[G0W0 from r2SCAN, with spin-orbit coupling where it matters, averaged at 300 K, over all directions] Pd3P2S8 (P-3m1), start: r²SCAN, carriers: holes: avg. m_h* at the G0W0 level = 2.58 m_e